crystal & symmetry & system & method & remark & result \\
\hline
ZnBeSe$_2$ & Pmc2$_1$, orthorhombic & (010)-oriented surface, d$_{slab}$ = 13.2 Å & DFT (LDA) & doubtful: it includes the strain energy of another functional's geometry & specific surface energy 0.5 J/m² \\
CoRh$_4$Ir$_5$ & P4/mmm, tetragonal & - & DFT (r2SCAN) & - & total magnetic moment per atom 0.2 μB per atom \\
TaNi8 & I4/mmm & Au substituting for Ni (next to 11 Ni and 1 Ta), 1 in 24 & DFT (PBEsol) & - & ΔE$_{sub}$ 0.4 eV \\
pyrite-type SnO$_2$ & Pa$\bar{3}$, cubic & point defect Pb$_\text{Sn}$, sublattice concentration 1/8 & DFT (r2SCAN) & - & ΔE$_{sub}$ 2.6 eV \\
Al$_5$Co$_4$Ti & P4/mmm, tetragonal & neutral point defect Co$_\text{Ti}$, periodic cell with 40 atoms & DFT (PBEsol) & - & electronic DOS in a window of about ±0.4 eV centered on the Fermi energy 0.570 states/eV per atom; DOS spin polarization near E$_F$ -2.81 %; net magnetic moment of the simulation cell (spin only) 1.899 Bohr magnetons; max. atomic spin moment m$_s$ 1.230 Bohr magnetons \\
ordered FeGa$_{0.2}$Al$_{0.8}$ & P4/mmm, tetragonal & (101)-oriented surface, d$_{slab}$ = 8.4 Å & DFT (PBEsol) & - & max. atomic spin moment m$_s$ 2.697 Bohr magnetons; electronic DOS in a window of about ±0.2 eV centered on the Fermi energy 0.783 states/eV per atom; DOS spin polarization near E$_F$ -17.14 % \\
orthorhombic RuB$_2$ & - & (110)-oriented surface, d$_{slab}$ = 7.3 Å & SevenNet-0 (machine-learned potential) & - & specific surface energy 1.6 J/m² \\
CaMg5ZnCu & Imm2 & - & hybrid DFT (HSE06) & - & E$_f$ -0.1 eV per atom \\
CaSr$_2$BaSb$_2$O & I4mm, tetragonal & (100)-oriented surface, d$_{slab}$ = 7.4 Å & DFT (PBEsol) & - & specific surface energy 0.7 J/m² \\
TaS$_2$ & Cm, monoclinic & - & vdW-DF-cx & - & electronic DOS in a window of about ±0.4 eV centered on the Fermi energy 0.523 states/eV per atom \\
NiZrSi & Imm2, orthorhombic & - & DFT (PBEsol) & - & electronic DOS in a window of about ±0.4 eV centered on the Fermi energy 0.579 states/eV per atom \\
B82-Zr2Al & P63/mmc & - & DFT (r2SCAN) & - & electronic DOS in a window of about ±0.4 eV centered on the Fermi energy 0.879 states/eV per atom; G$_{Hill}$ 59.17 GPa; Young's modulus (Voigt–Reuss–Hill average) 150.0 GPa; elastic modulus C$_{11}$ 187.1 GPa; elastic modulus C$_{12}$ 91.99 GPa; elastic modulus C$_{13}$ 52.36 GPa \\
scheelite VScO$_4$ & - & point defect Cd$_\text{V}$, sublattice concentration 1/4 & PBEsol+U & - & net magnetic moment of the simulation cell (spin only) 0.999 Bohr magnetons; max. atomic spin moment m$_s$ 0.555 Bohr magnetons \\
double perovskite Sr2AlTaO6 & Fm-3m & Rb substituting for Sr, 1 in 8 & DFT (PBEsol) & - & ΔE$_{sub}$ 4.9 eV \\
VRh & P4/mmm & - & WC & doubtful: it includes the strain energy of another functional's geometry & E$_f$ -0.4 eV per atom \\
Pd5CuGa6 & Cmmm & - & DFT (r2SCAN) & - & E$_f$ -0.5 eV per atom \\
Ag$_2$SiS$_3$ & Cmc2$_1$, orthorhombic & (100)-oriented surface, d$_{slab}$ = 17.1 Å & hybrid DFT (HSE06) & - & VBM depth below vacuum 6.3 eV \\
CrWNbN$_3$ & Cm, monoclinic & point defect Fe$_\text{Cr}$, sublattice concentration 1/4 & DFT (r2SCAN) & - & electronic DOS in a window of about ±0.4 eV centered on the Fermi energy 0.220 states/eV per atom; DOS spin polarization near E$_F$ -49.52 %; net magnetic moment of the simulation cell (spin only) 0.520 Bohr magnetons; max. atomic spin moment m$_s$ 3.267 Bohr magnetons \\
Ti3NbMo2Al4 & P1 & - & DFT (PBEsol) & - & computed bandgap 0.0 eV \\
InHf$_4$C$_2$Sb & P$\bar{6}$m2, hexagonal & - & DFT (PBEsol) & - & E$_f$ -0.8 eV per atom \\
CoIr & P$\bar{3}$m1, trigonal & (10$\bar{1}$0)-oriented surface, d$_{slab}$ = 9.2 Å & hybrid DFT (HSE06) & - & computed bandgap 0.0 eV \\
NbMoCo2Si2 & Pmn21 & - & DFT (r2SCAN) & - & average distance from Mo to its 11 nearest neighbors 2.708 Å \\
PdNbHf & - & (100) surface slab, film thickness ~8 Å, plane indexed on the ordered lattice, Ag replacing the outermost Pd atoms & hybrid DFT (HSE06) & - & electronic DOS in a window of about ±0.2 eV centered on the Fermi energy 0.550 states/eV per atom \\
SnCa$_2$Te$_3$ & Immm, orthorhombic & - & DFT (r2SCAN) & - & directional harmonic mean hole mass ⟨1/m$_h$*⟩⁻¹ 0.303 m0 \\